SnSi3 [P-4m2] was studied in HSE06, where its calculated band gap equals 0.63 eV.
InAlW2O8 [Cm] was studied in HSE12s, where its calculated lowest direct bandgap equals 2.224 eV.